At the BEEF-vdW on rev-vdW-DF2 geometries level, an ordered monolayer of the alcohol C10H5F17O (R-OH → RO* + H*, R = 1H,1H,2H,2H-perfluorodecyl, H* on a surface anion) on clean (1̄11) surface of monoclinic HfO₂ (areal density 2.29 nm⁻², 1-molecule supercell) (remark: not checked against measurements) shows an average reaction energy per adsorbate (uncoated surface and gas as reference, negative = favourable) of -2.00 eV.
According to BEEF-vdW on rev-vdW-DF2 geometries, an ordered monolayer of the alcohol C4H10O (R-OH → RO* + H*, R = butyl, H* on a surface anion) on clean (001) surface of monoclinic WO₃ (areal density 3.69 nm⁻², 2-molecule supercell) (remark: not checked against measurements; protons moved, so the layer isn't quite the equation's product) has an average reaction energy per adsorbate (uncoated surface and gas as reference, negative = favourable) of -1.08 eV.